Simulation summary

Q: What does DFT (PBEsol) give for the band of the O-H stretch of OH bonded to Hf (the 2nd highest in wavenumber of 3 such; one mode per cell) at the reacting site after the step O-HfCl(OH)2* + H2O → O-Hf(OH)3* + HCl (earlier: HfCl4 binds at O-H and loses Cl as HCl, then H2O replaces the grafted group's Cl with OH, releasing HCl (twice)) on α-cristobalite SiO2(101) with 4.9 single silanols per nm² (1.6 nm² cell) (remark: not checked against measurements; the product may have lower forms; rough, from few k-points)?
A: The infrared band strength per cell, summed over the two in-plane axes is 140 km/mol.